Computed values

* Li₂In (#63): DFT-r2SCAN L* 73, CIELAB a* 7, CIE 1976 b* coordinate -1, C* value in CIELAB color space 7
* RbLiInI₃ (#11): r²SCAN+rVV10 iodine 5p band centre (filled states only, valence band top at zero) -1.96 eV
* CaAgAu (#12): DFT-r2SCAN electronic density of states N(EF) with SO coupling 0.33 per eV per atom
* LuZnSn₂ (#129): DFT-r2SCAN L* 81, CIELAB a* -2, CIE 1976 b* coordinate -3, C* value in CIELAB color space 3
* NaCdInF₆ (#102): DFT-r2SCAN energy separation ΔE to the next valence band 0.00 eV
* Lu₃TaO₇ (#20): DFT-r2SCAN elastic stiffness constant C11 207 GPa, elastic stiffness constant C12 83.8 GPa, elastic stiffness constant C13 118 GPa, elastic stiffness constant C22 319 GPa, elastic stiffness constant C23 113 GPa, elastic stiffness constant C33 329 GPa
* CsSnF₅ (#123): DFT-r2SCAN minimum tin–fluorine bond distance d_min 1.94 Å, minimum cesium–fluorine bond distance d_min 3.08 Å
* Ba₂BiTaS₆ (#12): r²SCAN+SOC SOC-induced valence-band spin splitting 0.00 meV, α (VB spin splitting) 0.00 eV Å, spin-orbit-induced spin splitting in the conduction band 0.00 meV, conduction-band spin-splitting coefficient α 0.00 eV Å
* Li6RuH8 (Fm-3m): DFT-r2SCAN electron effective mass 0.50 m0
* C₁₇H₁₃ClN₄O (#2): r²SCAN+rVV10 energy separation ΔE to the next valence band 0.15 eV
* Cs₂LiVS₄ (#70): r²SCAN+rVV10 electron effective mass for density of states calculations 1.7 m0, effective density of states in the conduction band at 300 K 5.6e+19 cm⁻³, spacing of the two lowest CBs 0.03 eV, hole mass 2.5 m0, density-of-states mass md* for holes 3.2 m0, effective density of states in the valence band at 300 K 1.4e+20 cm⁻³
* RaGa₂Sb₂O₇ (#155): DFT-r2SCAN principal component of the electric field gradient at the radium site -5.13 ×10²¹ V/m², (Vxx − Vyy)/Vzz at the Ra site 0.00, principal component of the electric field gradient at the gallium site -1.46 ×10²¹ V/m², (Vxx − Vyy)/Vzz at the Ga site 0.00, Ga quadrupolar coupling magnitude 6.04 MHz, Ga NQR frequency ν_NQR (highest line) 3.02 MHz